DFT results

[PBE] Ta4Ge3 (R3m): mass density = 12.85 g/cc, nearest-neighbor distance averaged over all atoms = 2.814 Å, lattice constant a = 2.970 Å, cell parameter along the c axis = 47.77 Å, ⟨d_NN⟩ (Ge site, 6-fold coordination) = 2.817 Å